CePmN2 in R-3m, rhombohedral, isolated O impurity; r²SCAN; solution energy of O on the N site: -6.57 eV; solution energy of O on the N site at saturation: 0.02 eV; volume change per O atom substituting for N: -1.6 Å³
Sc7Ta2N7 in P4/nmm, dilute O solute; r²SCAN; solution energy of O on the N site: -7.37 eV; solution energy of O on the N site at saturation: -0.36 eV; volume change per O atom substituting for N: -2.0 Å³
Lu3HfN4 in R-3m, rhombohedral, isolated O impurity; r²SCAN; solution energy of O on the N site: -5.98 eV; solution energy of O on the N site at saturation: 0.08 eV; volume change per O atom substituting for N: -1.2 Å³
MgTaN2 in I41/amd, tetragonal, isolated O impurity; r²SCAN; solution energy of O on the N site: -4.66 eV; solution energy of O on the N site at saturation: 1.29 eV; volume change per O atom substituting for N: 0.4 Å³
Tb4Zr2N5 in C2/m, monoclinic, isolated O impurity; r²SCAN; solution energy of O on the N site: -6.21 eV; solution energy of O on the N site at saturation: 0.71 eV; volume change per O atom substituting for N: -1.0 Å³
Sc3Ti3N5 in C2/m, monoclinic, isolated O impurity; r²SCAN; solution energy of O on the N site: -6.38 eV; solution energy of O on the N site at saturation: 0.13 eV; volume change per O atom substituting for N: -1.1 Å³
Tb6Zr6N11 in Cm, monoclinic, isolated O impurity; r²SCAN; solution energy of O on the N site: -5.90 eV; solution energy of O on the N site at saturation: 0.90 eV; volume change per O atom substituting for N: -0.4 Å³
SmUN2 in R-3m, rhombohedral, isolated O impurity; r²SCAN; solution energy of O on the N site: -6.01 eV; solution energy of O on the N site at saturation: -0.21 eV; volume change per O atom substituting for N: -2.2 Å³